DFT results

PBEsol, harmonic run on LiNiAl2 (space group Fm-3m), element: Li finished: PBEsol rms displacement of Li along one axis at 298 K = 0.099 Å